Within HSE06 on r2SCAN geometries, an O atom (bonded to 1 In, 1 Ga and 1 Zn at 1.81 to 2.20 Å) in a-In–Ga–Zn–O with cation ratio In:Ga:Zn = 3:1:1 (pristine structure from quench run 2) (remark: such values missed their lab check; a learned potential made the glass) is found to have a nuclear quadrupole coupling constant C_Q of ¹⁷O of -3.69 MHz.

Within detailed balance with unit sticking on r2SCAN+rVV10//rev-vdW-DF2, CH<sub>3</sub>CH<sub>2</sub>OH adsorbed on the Ru(0001) surface (remark: the same calculation in rev-vdW-DF2 missed its lab check on binding energies) is found to have a log₁₀ of the desorption rate coefficient in s⁻¹ at 200 °C of 6.0, a log₁₀ of the desorption rate coefficient in s⁻¹ at 300 °C of 7.8 and a log₁₀ of the desorption rate coefficient in s⁻¹ at 400 °C of 9.0.

Within harmonic transition-state theory on rev-vdW-DF2, the reaction Mo(N(CH3)2)4* → Mo(N(CH3)2)3* + N(CH3)2* on Mo(110) precovered with 4.6 O per nm² (lateral cell area: 1.75 nm²) (remark: this method missed its lab check on clean surfaces' barriers; the barrier may be too high, as the path starts above the reactants' lowest state; the saddle has no imaginary mode on a rigid slab; may be too fast, as any rise to the separated fragments isn't counted) is found to have a log₁₀ of the forward rate constant k<sub>f</sub> (s⁻¹) at 200 °C of 8.7, a log₁₀ of the forward rate constant k<sub>f</sub> (s⁻¹) at 300 °C of 9.3, a log₁₀ of the forward rate constant k<sub>f</sub> (s⁻¹) at 400 °C of 9.8 and a log10(reaction probability per collision from the gas) at 300 °C, site blocking by the layer ignored of 0.0.

Within transition-state theory on r2SCAN-D4//PBE0-D3(BJ), the gas-phase reaction PH2(NiPr2) → PH + HNiPr2 (remark: not checked against measurements; the products need a change of spin) is found to have a log10 k∞ (s⁻¹) at 200 °C of -9.0, a log10 k∞ (s⁻¹) at 300 °C of -5.0 and a log10 k∞ (s⁻¹) at 400 °C of -2.3.

The reaction O-H* + Ru(chd)(CO)3 → O-Ru(CO)3(chd·H)* (Ru(chd)(CO)3 = tricarbonyl(1,3-cyclohexadiene)ruthenium) on a-SiO<sub>2</sub> slab with 4.1 surface OH per nm² (slab cell with a surface area of 1.45 nm²) was studied in r2SCAN+rVV10 (remark: not checked against measurements; one patch of a glass that a learned potential made; the slab has a lower form), where its ΔE<sub>rxn</sub> (separated reactants → adsorbed products) equals -0.69 eV.

the aqueous cleavage of the Si-O bond of SiH-O at a corner of the cage Si4O6, whose other corners bear H (a cluster model of hydrogen silsesquioxane) by OH⁻ (3 further explicit waters, etchant at 1 mol/L, associative path) was studied in LC-ωPBE-D3(BJ)/SMD//B3LYP-D4 (remark: this method missed its lab check; the change with temperature is unreliable; rough, as its top isn't a saddle), where its log10(k<sub>Eyring</sub>/s⁻¹) per bond at 80 °C with 1 mol/L etchant equals 4.3.

Within B3LYP-D4/C-PCM, SiF<sub>3</sub>–OSi(NH<sub>2</sub>)<sub>3</sub> in aqueous solution (dash indicates the target bond, before onset of attack) is found to have a distance between the central Si and the leaving O of 1.574 Å.

Within HSE06 on r2SCAN+rVV10 geometries, wurtzite Al0.75Sc0.25N with La on 4.17% of the cation sites (stress-free, one quasi-random Al34Sc12La2N48 cell, lowest unconstrained path found for polarization reversal in 48 formula units) is found to have a calculated energy band gap (at the transition state) of 4.0 eV.

Within DFT (r2SCAN), an In atom (bonded to 6 O; 3.94 Å from the defect) at an O vacancy (charge 0; the missing O was bonded to 2 Ga and 1 Zn; nearest metals Ga at 1.6 Å, Zn at 1.6 Å, Ga at 1.7 Å, Zn at 3.1 Å and In at 3.3 Å) in InGaZnO<sub>4</sub> (amorphous) (remark: such values missed their lab check, which had only other elements; a learned potential made the glass) is found to have a ¹¹⁵In C_Q of -211 MHz and a η<sub>Q</sub> of 0.41.

the reaction Ni(EtCp)2(g) + 2 SiH4(g) → NiSi2(s) + 2 EtCpH(g) + 3 H2(g) (EtCpH: 1-ethylcyclopentadiene) was studied in optB88-vdW//rev-vdW-DF2 (remark: this method missed its lab check, putting depositions too far uphill), where its reaction energy from total electronic energies equals -2.01 eV, its Δ<sub>r</sub>G at 200 °C, p<sub>i</sub> = 1 bar for every gas equals -3.03 eV, its Δ<sub>r</sub>G at 300 °C, p<sub>i</sub> = 1 bar for every gas equals -3.24 eV and its Δ<sub>r</sub>G at 400 °C, p<sub>i</sub> = 1 bar for every gas equals -3.47 eV.

phenol adsorbed on Si(100)-(2×1), with one Cl on each dimer atom (molecularly adsorbed at 0.85 per nm²) was studied in rev-vdW-DF2//r2SCAN+rVV10 (remark: not checked against measurements), where its binding energy to the surface (negative if bound) equals -0.31 eV.

Within r2SCAN with HSE06 band edges, Si<sub>i</sub> in ordered Hf<sub>0.5</sub>Zr<sub>0.5</sub>O<sub>2</sub> [P2<sub>1</sub>, monoclinic] (ordered alloy) (remark: a lower state may be missing) is found to have a zero-phonon transition energy for hole capture by the q = +2 defect of 3.49 eV, a lattice reorganization energy λ (h⁺ capture, initial q = +2) of 1.72 eV and an emission FWHM at 300 K for hole capture in charge state +2 of 0.85 eV.